At the DFT (PBE) level, 4H-silicon carbide (-1.5% biaxial strain in the (0001) plane) shows an a of 3.047 angstrom, a unit-cell parameter c of 10.16 angstrom, a ρ_calc of 3.260 g cm⁻³, a mean NN distance of 1.873 angstrom, a shortest Si–neighbor distance in the first coordination shell of 1.872 angstrom and a largest Si–ligand distance in the first coordination shell of 1.900 angstrom. As measured, unstrained SiC (4H, P63mc) has a = 3.081, c = 10.085 Å and a density of 3.2 g/cm³.